First-principles data

At the r2SCAN+rVV10 level, acetylacetone (enol) adsorbed on bare Ru(10-10) (coverage 1.09 per nm², intact) shows a length of the shortest adsorbate-to-surface C-Ru bond of 2.14 Å, a length of the shortest adsorbate-to-surface O-Ru bond of 2.03 Å, a length of the shortest adsorbate-to-surface H-Ru bond of 1.93 Å, a largest change in d(C–O) from the free to the adsorbed molecule of 0.127 Å, a maximum adsorption-induced C–C bond length change of 0.122 Å and a largest change in d(C–H) from the free to the adsorbed molecule of 0.068 Å.